* Si: silicon with 2 O and 1 S added, and 1 Si removed, in charge state +2, structure f2f748: PBEsol energy from the start -1.30 eV